{"formula": "orthorhombic Hg(NO₃)I", "sg": "Pnma", "xc": "r2SCAN+rVV10", "atomic volume [Å³/atom]": 19.9}
{"formula": "Ti7VN8", "sg": "Fm-3m", "case": "neutral Ti vacancy, site 4a at 0 0 0, Ti-rich", "xc": "r²SCAN", "ΔEf [eV]": 2.83}
{"formula": "hexagonal Zr₂InN", "sg": "P6₃/mmc", "case": "neutral V_N defect, at the N-rich extreme", "xc": "r²SCAN", "ΔEf [eV]": 4.59}
{"formula": "triclinic Ca₂MgAl₂Si₃O₁₂(010) surface", "sg": "P1̄", "case": "2 O termination above MgAlO₂, from the bulk band edges", "xc": "HSE06", "ionisation energy [eV]": 8.46}